DFT results

Cl3FrTl in Fm-3m; r2SCAN+D4; theoretical electronic band gap 1.22 eV
ScVB4, (11-20) film, about 8 Å thick, with Ti for the outermost Sc; PBEsol; theoretical electronic band gap 0.00 eV